Computed values

Formula  Symmetry  Case  Functional  Result
MoS9W2  Cmmm  pressurized to 1 GPa  PBEsol  unit-cell edge length a 8.991 Å; b 15.56 Å; c-axis lattice parameter 4.617 Å; theoretical density 3.867 g/cm3; nearest-neighbor distance averaged over all atoms 2.312 Å; shortest center-to-vertex distance in the W coordination polyhedron 2.309 Å
SeSn2Te  Amm2  -3% biaxial strain parallel to (001)  rev-vdW-DF2  strain-induced change in total energy 21.74 meV/atom; mean biaxial stress (tension positive) -4.098 GPa